First-principles data

[DFT-PBEsol] BiAg₅Ba₂Se₅S in Cm, No. 8: min. optical phonon freq. at Γ (imag. as negative) = 19.88 cm-1
[PET-OMat-S (machine-learned potential)] ordered In₀.₇₅Al₀.₂₅Sb in I4̄2m, No. 121: min. optical phonon freq. at Γ (imag. as negative) = 40.27 cm-1, average lattice thermal conductivity at room temperature = 9.372 W/m·K, basal-plane (⊥ c) lattice thermal conductivity at room temperature = 9.550 W/m·K, c-axis lattice thermal conductivity at room temperature = 9.016 W/m·K, Tr(κL)/3 at room temperature with zero isotopic mass variance = 9.413 W/m·K